We ran HSEsol on Zn₂Ge₂AsP₃ (No. 5) (remark: doubtful: it includes the strain energy of another functional's geometry) and found that its alloy formation enthalpy from the I4̄2d parent compounds ZnGeP₂ and ZnGeAs₂ is 3.409 meV atom⁻¹.